Computed values

Q: What does r2SCAN give for a chlorine-on-selenium substitution neighboring an indium-on-zinc substitution in zinc selenide (charge 0) (remark: such values missed their lab check, which had only other elements)?
A: The initial-state E<sub>B</sub>(defective) − E<sub>B</sub>(pristine) for Se 3d, averaged over 2 atoms 4.2 Å from the defect center is 0.00 eV, the initial-state E<sub>B</sub>(defective) − E<sub>B</sub>(pristine) for Se 3d, averaged over 2 atoms 4.5 Å from the defect center is -0.01 eV, the initial-state E<sub>B</sub>(defective) − E<sub>B</sub>(pristine) for Zn 2p, averaged over 2 atoms 4.6 Å from the defect center is 0.00 eV, the Zn 2p E<sub>B</sub>(defective) − E<sub>B</sub>(pristine) in the initial-state picture for an atom 4.8 Å from the defect centre is 0.04 eV and the Zn 2p E<sub>B</sub>(defective) − E<sub>B</sub>(pristine) in the initial-state picture for an atom 5.1 Å from the defect centre is 0.02 eV.